crystal & system & method & remark & result \\
\hline
amorphous InGaZnO_x (In/Ga/Zn molar ratio 1/1/2) & 10 non-hydroxyl O atoms (those within 4 Å of the defect) at interstitial H (charge -1; as a hydroxyl; nearest metals Zn at 2.4 Å, Zn at 2.4 Å, Zn at 2.5 Å, Ga at 2.8 Å and In at 3.0 Å) & r²SCAN & not checked against measurements; a learned potential made the glass; it may ionize in a larger cell; metals trap two of the electrons, and in HSE06 such forms are almost never as stable as charge +1; without the cell's charged background, about 0.2 eV higher per unit of positive charge & average O 1s XPS binding-energy shift (initial-state approximation, referenced to the same atoms without the defect) 0.01 eV \\
amorphous In-Ga-Zn oxide (In:Ga:Zn = 4:1:1) & 12 non-hydroxyl O atoms (those within 4 Å of the defect) at interstitial H (charge -1; as a hydroxyl; nearest metals In at 2.3 Å, Zn at 2.4 Å, In at 2.5 Å, Zn at 2.5 Å and In at 2.7 Å) & r²SCAN & not checked against measurements; a learned potential made the glass; it may ionize in a larger cell; metals trap two of the electrons, and in HSE06 such forms are almost never as stable as charge +1; without the cell's charged background, about 0.2 eV higher per unit of positive charge & average O 1s XPS binding-energy shift (initial-state approximation, referenced to the same atoms without the defect) -0.08 eV \\
amorphous In-Ga-Zn oxide (In:Ga:Zn = 2:1:1) & 11 O atoms (those within 4 Å of the defect) at an O vacancy holding one H (charge -1; as H on metal; the missing O was bonded to 4 In; nearest metals In at 1.9 Å, In at 2.4 Å, In at 2.7 Å, In at 2.9 Å and In at 3.5 Å) & r²SCAN & not checked against measurements; a learned potential made the glass; it may ionize in a larger cell; metals trap two of the electrons, and in HSE06 such forms are almost never as stable as charge +1; without the cell's charged background, about 0.2 eV higher per unit of positive charge & average O 1s XPS binding-energy shift (initial-state approximation, referenced to the same atoms without the defect) 0.05 eV \\
amorphous InGaZnO$_{4}$ generated with a cooling rate of 270 K/ps & 12 non-hydroxyl O atoms (those within 4 Å of the defect) at interstitial H (charge +1; as a hydroxyl; nearest metals Ga at 2.4 Å, Zn at 2.5 Å, Zn at 2.6 Å, In at 2.9 Å and Zn at 2.9 Å) & r²SCAN & not checked against measurements; a learned potential made the glass; includes a lasting rearrangement of the glass; without the cell's charged background, about 0.2 eV higher per unit of positive charge & average O 1s XPS binding-energy shift (initial-state approximation, referenced to the same atoms without the defect) 0.08 eV \\
amorphous In-Ga-Zn oxide (In:Ga:Zn = 1:1:4) & 13 O atoms (those within 4 Å of the defect) at an O vacancy holding one H (charge +1; as H on metal; the missing O was bonded to 1 In, 1 Ga and 2 Zn; nearest metals Ga at 1.9 Å, Zn at 2.0 Å, In at 2.5 Å, Zn at 2.6 Å and Zn at 3.3 Å) & r²SCAN & not checked against measurements; a learned potential made the glass; without the cell's charged background, about 0.2 eV higher per unit of positive charge & average O 1s XPS binding-energy shift (initial-state approximation, referenced to the same atoms without the defect) 0.17 eV \\
amorphous Ga-Zn-O with Ga:Zn = 5:1 & 14 O atoms (those within 4 Å of the defect) at interstitial H (charge -1; as H on metal; nearest metals Ga at 1.6 Å, Ga at 2.4 Å, Ga at 2.9 Å, Ga at 3.0 Å and Zn at 3.1 Å) & r²SCAN & not checked against measurements; a learned potential made the glass; usually not the lowest form at this charge; without the cell's charged background, about 0.2 eV higher per unit of positive charge & average O 1s XPS binding-energy shift (initial-state approximation, referenced to the same atoms without the defect) -0.21 eV \\
amorphous InGaZnO_x (In/Ga/Zn molar ratio 2/2/1) & 11 O atoms (those within 4 Å of the defect) at interstitial H (charge -1; as H on metal; nearest metals In at 1.8 Å, In at 2.1 Å, Ga at 3.3 Å, Zn at 3.4 Å and In at 3.6 Å) & r²SCAN & not checked against measurements; a learned potential made the glass; usually not the lowest form at this charge; without the cell's charged background, about 0.2 eV higher per unit of positive charge & average O 1s XPS binding-energy shift (initial-state approximation, referenced to the same atoms without the defect) -0.23 eV \\
amorphous In-Ga-Zn oxide (In:Ga:Zn = 2:1:2) & 10 non-hydroxyl O atoms (those within 4 Å of the defect) at interstitial H (charge +1; as a hydroxyl; nearest metals Ga at 2.3 Å, Zn at 2.5 Å, In at 2.5 Å, Ga at 2.6 Å and Zn at 2.9 Å) & r²SCAN & not checked against measurements; a learned potential made the glass; without the cell's charged background, about 0.2 eV higher per unit of positive charge & average O 1s XPS binding-energy shift (initial-state approximation, referenced to the same atoms without the defect) 0.13 eV \\
amorphous In-Zn-O with In:Zn = 5:1 & 102 O atoms, quenched sample no. 1, free of defects & r²SCAN & not checked against measurements; a learned potential made the glass & average initial-state O 1s binding energy shift of the 4 atoms bonded to 2 In and 1 Zn, relative to the average over all O atoms -0.20 eV; average initial-state O 1s binding energy shift of the 8 atoms bonded to 2 In and 2 Zn, relative to the average over all O atoms 0.15 eV; mean initial-state 1s binding energy of the 22 O atoms bound to 3 In minus that of all O atoms -0.28 eV; average initial-state O 1s binding energy shift of the 29 atoms bonded to 3 In and 1 Zn, relative to the average over all O atoms 0.06 eV; mean initial-state 1s binding energy of the 34 O atoms bound to 4 In minus that of all O atoms 0.12 eV; average initial-state O 1s binding energy shift of the 3 atoms bonded to 4 In and 1 Zn, relative to the average over all O atoms -0.03 eV \\
amorphous In-Ga-Zn oxide (In:Ga:Zn = 5:1:6) & 11 non-hydroxyl O atoms (those within 4 Å of the defect) at interstitial H (charge -1; as a hydroxyl; nearest metals Zn at 2.4 Å, Zn at 2.5 Å, Zn at 2.5 Å, Ga at 2.7 Å and In at 2.8 Å) & r²SCAN & not checked against measurements; a learned potential made the glass; it may ionize in a larger cell; metals trap two of the electrons, and in HSE06 such forms are almost never as stable as charge +1; includes a lasting rearrangement of the glass; without the cell's charged background, about 0.2 eV higher per unit of positive charge & average O 1s XPS binding-energy shift (initial-state approximation, referenced to the same atoms without the defect) -0.10 eV \\
amorphous In-Zn-O with In:Zn = 1:3 & 12 O atoms (those within 4 Å of the defect) at an O vacancy (charge +2; the missing O was bonded to 2 In and 2 Zn; nearest metals Zn at 1.8 Å, Zn at 2.4 Å, In at 2.6 Å, Zn at 2.6 Å and In at 2.7 Å) & r²SCAN & not checked against measurements; a learned potential made the glass; without the cell's charged background, about 0.2 eV higher per unit of positive charge & average O 1s XPS binding-energy shift (initial-state approximation, referenced to the same atoms without the defect) 0.12 eV \\
amorphous InGaZnO_x (In/Ga/Zn molar ratio 4/2/3) & 12 non-hydroxyl O atoms (those within 4 Å of the defect) at interstitial H (charge +1; as a hydroxyl; nearest metals Ga at 2.3 Å, Zn at 2.4 Å, Ga at 2.8 Å, In at 3.1 Å and Zn at 3.2 Å) & r²SCAN & not checked against measurements; a learned potential made the glass; without the cell's charged background, about 0.2 eV higher per unit of positive charge & average O 1s XPS binding-energy shift (initial-state approximation, referenced to the same atoms without the defect) 0.02 eV \\
amorphous Ga-Zn-O with Ga:Zn = 1:5 & 12 O atoms (those within 4 Å of the defect) at an O vacancy (charge +2; the missing O was bonded to 4 Zn; nearest metals Zn at 2.4 Å, Zn at 2.5 Å, Zn at 2.5 Å, Zn at 2.7 Å and Zn at 3.6 Å) & r²SCAN & not checked against measurements; a learned potential made the glass; without the cell's charged background, about 0.2 eV higher per unit of positive charge & average O 1s XPS binding-energy shift (initial-state approximation, referenced to the same atoms without the defect) 0.39 eV \\
amorphous InGaZnO_x (In/Ga/Zn molar ratio 10/1/1) & 10 non-hydroxyl O atoms (those within 4 Å of the defect) at interstitial H (charge -1; as a hydroxyl; nearest metals Zn at 2.5 Å, In at 2.6 Å, In at 2.6 Å, In at 3.0 Å and In at 3.3 Å) & r²SCAN & not checked against measurements; a learned potential made the glass; it may ionize in a larger cell; metals trap two of the electrons, and in HSE06 such forms are almost never as stable as charge +1; without the cell's charged background, about 0.2 eV higher per unit of positive charge & average O 1s XPS binding-energy shift (initial-state approximation, referenced to the same atoms without the defect) -0.06 eV \\
amorphous InGaZnO_x (In/Ga/Zn molar ratio 3/1/2) & 12 O atoms (those within 4 Å of the defect) at an O vacancy (charge 0; the missing O was bonded to 1 In, 1 Ga and 2 Zn; nearest metals Ga at 1.8 Å, Zn at 1.9 Å, Zn at 2.4 Å, In at 2.5 Å and In at 3.4 Å) & r²SCAN & not checked against measurements; a learned potential made the glass & average O 1s XPS binding-energy shift (initial-state approximation, referenced to the same atoms without the defect) 0.04 eV \\
monoclinic HfO2(001) between TiN(111) electrodes & model's 11 O atoms bonded to three Ti and two Hf in the monoclinic HfO2(001) in a stack & PBEsol on r2SCAN geometries & atoms' shifts narrowly missed their lab check; one small model of the interface; the shift's zero is unsure by a few tenths of an eV & initial-state ⟨ΔBE⟩ of O 1s vs. the monoclinic HfO$_{2}$(001) average at 3–5.5 Å from the metal 0.60 eV; minimum initial-state O 1s core-level shift relative to the mean line position 3 to 5.5 Å from the metal in monoclinic HfO$_{2}$(001) -0.01 eV; maximum initial-state contribution to the O 1s chemical shift with respect to the average over monoclinic HfO$_{2}$(001) sites 3 to 5.5 Å from the metal 0.87 eV \\